Task: estimate the HSE12s result for TiW3N4 in Imm2.
Answer: computed energy gap 0.00 eV

Task: estimate the HISS result for In4GaP2As3 in C2.
Answer: computed energy gap 1.24 eV

Task: estimate the SCAN0 result for CsRbNiBi2 in Cmcm.
Answer: computed energy gap 1.66 eV

Task: estimate the HSE result for YSc2Hf3N6(010) surface in C2/m (14.4 Å thick).
Answer: computed energy gap 0.00 eV

Q: What does PBEsol+DMFT give for MnPd4Al5(110) surface in P4/mmm (8.5 Å thick)?
A: The computed energy gap is 0.00 eV.

Task: estimate the r2SCAN-L result for TaRh3 in R-3m.
Answer: computed energy gap 0.00 eV

Task: estimate the HSE result for the (11-20) surface of TaMoSi2C4 in P3m1 (6.3 Å film) (remark: doubtful).
Answer: computed energy gap 0.21 eV

Q: What does HSE give for Ni7As2Te in I4/mmm?
A: The computed energy gap is 0.00 eV.

Q: What does HISS give for the (11-20) surface of BaMgAsH in P3m1 (4.5 Å film)?
A: The computed energy gap is 2.14 eV.

Task: estimate the r2SCAN+SOC result for Ti2NSb(10-10) surface in P63/mmc (13.9 Å thick).
Answer: computed energy gap 0.00 eV

Task: estimate the HSE12s result for Au2AgZn(110) surface in P4/mmm (10.4 Å thick).
Answer: computed energy gap 0.00 eV

Task: estimate the r²SCAN result for Ba3Pd2Ge4(110) surface in C2/m (11.9 Å thick).
Answer: computed energy gap 0.00 eV

Task: estimate the HSE result for a (001)-oriented surface of Mg2GeO4 (magnesium orthogermanate) in Fddd (10.8 Å thick).
Answer: computed energy gap 4.63 eV
In the lab, Mg2GeO4 (spinel, Fd-3m) shows an optical gap of 5.1 eV (film, spectroscopic ellipsometry).

Q: What does HSE06+D3 give for a nanosheet of As2O3 (arsenic(III) oxide) in P21 (thickness of 2 layers)?
A: The computed energy gap is 4.90 eV.
When bulk As2O3 (phase not stated) is measured, the band gap is 4.0 eV.

Q: What does r²SCAN give for TiAl2(10-10) surface in P63/mmc (13.2 Å thick)?
A: The computed energy gap is 0.00 eV.

Q: What does HSE give for InSn3Bi(010) surface in P21/m (8.0 Å thick)?
A: The computed energy gap is 0.00 eV.

Q: What does HSE give for Ag2TeS3(010) surface in Cc (17.0 Å thick)?
A: The computed energy gap is 2.43 eV.

Q: What does HSE give for the (11-20) surface of MgY2CoO6 in R-3 (10.8 Å film)?
A: The computed energy gap is 2.46 eV.

Q: What does HSE give for LaNiAu2(001) surface in Cmcm (11.2 Å thick)?
A: The computed energy gap is 0.00 eV.

Task: estimate the HSEsol result for the (001) surface of Hf4NbN4 in I4/m (6.8 Å film).
Answer: computed energy gap 0.00 eV

Q: What does HSEsol give for Mg2CdSe2Te in Cmc21?
A: The computed energy gap is 2.64 eV.

Q: What does HSE give for Cu2HgGeS3Te in Cm?
A: The computed energy gap is 0.91 eV.

Q: What does HSEsol give for CdHg3Se4 in I-42m?
A: The computed energy gap is 0.16 eV.

Task: estimate the GGA-PBEsol result for Sc3Te2Se2(110) surface in C2/m (3.7 Å thick).
Answer: computed energy gap 0.00 eV

Q: What does HSE give for V3CoNi2 in P4/mmm?
A: The computed energy gap is 0.00 eV.

Task: estimate the DFT-LDA result for MgZnW2N4 in Imm2.
Answer: computed energy gap 0.51 eV

Task: estimate the HSE result for ScTiP in P4/nmm.
Answer: computed energy gap 0.00 eV

Task: estimate the HISS result for BaAgVTe3(100) surface in P21/m (7.8 Å thick).
Answer: computed energy gap 1.33 eV

Task: estimate the HSE result for WB4 in Immm.
Answer: computed energy gap 0.00 eV

Task: estimate the HSE result for Pd6AgZn2(010) surface in Fmmm (10.9 Å thick).
Answer: computed energy gap 0.00 eV

Task: estimate the r²SCAN result for the (100) surface of InGaBSb3 in Imm2 (6.2 Å film).
Answer: computed energy gap 0.00 eV

Q: What does r²SCAN give for Mg4Au3Ga(110) surface in P4/mmm (4.6 Å thick)?
A: The computed energy gap is 0.00 eV.